Computed values

With DFT (r2SCAN), we obtain for a neutral missing gadolinium atom in Gd$_2$ZnO$_4$ (gadolinium zinc oxide) (No. 12) (4i, frac. coords. 0.11 0 0.45, μ_Gd at the Gd-rich limit) a defect formation energy of 12.32 eV.
With r²SCAN+U, we obtain for a neutral missing sulfur atom in KCr(SO$_4$)$_2$ (No. 147) (S-rich) a defect formation energy of 8.69 eV.
With DFT (r2SCAN), we obtain for a neutral missing germanium atom in Ni$_3$Ge$_2$ (nickel germanide) (No. 51) (2e site (0.25, 0, 0.68), under Ge-rich conditions) (remark: ends as Ni on Ge's site beside a vacancy of Ni) a defect formation energy of 1.83 eV.
With DFT (r2SCAN), we obtain for a neutral missing gadolinium atom in antiperovskite Gd$_3$AlC (Gd-rich) a defect formation energy of 3.53 eV.
Calculations on a neutral missing indium atom in tetragonal In$_2$S$_3$ (8e site (0, 0.25, 0.2), under In-rich conditions) with DFT (r2SCAN) yield a defect formation energy of 4.17 eV.
Calculations on a neutral missing oxygen atom in LaIrO$_5$ (lanthanum iridium oxide) (No. 2) (2i, frac. coords. 0.26 0.71 0.96, μ_O at the O-rich limit) with DFT (r2SCAN) yield a defect formation energy of 0.18 eV.
Calculations on a neutral missing titanium atom in C54-TiSi$_2$ (Ti-rich) with DFT (r2SCAN) yield a defect formation energy of 4.02 eV.
Calculations on a neutral missing fluorine atom in SrAg$_2$F$_8$ (strontium silver fluoride) (No. 97) (F-rich) with DFT (r2SCAN) yield a defect formation energy of 2.17 eV.
With DFT (r2SCAN), we obtain for a neutral missing platinum atom in GdPtP (gadolinium platinum phosphide) (No. 187) (Pt-rich) a defect formation energy of 1.83 eV.
Calculations on a neutral missing hafnium atom in ScHf$_3$C$_2$S$_2$ (No. 156) (1b site (1/3, 2/3, 0.5), Hf-rich conditions) with DFT (r2SCAN) yield a defect formation energy of 3.76 eV.
With DFT (r2SCAN), we obtain for a neutral missing aluminum atom in beta-Mn$_3$Al$_9$Si (12k site at (0.2, 0.41, 0.56), Al-rich conditions) a defect formation energy of 1.38 eV.
Calculations on a neutral missing selenium atom in Pd$_7$Se$_2$ (palladium selenide) (No. 14) (Se-rich) with DFT (r2SCAN) yield a defect formation energy of 1.89 eV.
Calculations on a neutral missing silver atom in Ag$_2$SnSe$_2$S (No. 36) (Ag-rich) with r²SCAN+rVV10 yield a defect formation energy of 0.61 eV.
Calculations on a neutral S vacancy in BaAgSF (P4/nmm) (S-rich) with DFT (r2SCAN) yield a defect formation energy of 2.51 eV.
Calculations on a neutral missing rhodium atom in La-Rh-In compound La$_2$RhIn$_8$ (No. 123) (Rh-rich) with DFT (r2SCAN) yield a defect formation energy of 2.17 eV.
Calculations on a neutral missing gold atom in Ca-Au compound CaAu$_5$ (No. 216) (Au-rich growth conditions, 4c site at fractional coordinates (0.25, 0.25, 0.25)) with DFT (r2SCAN) yield a defect formation energy of 0.42 eV.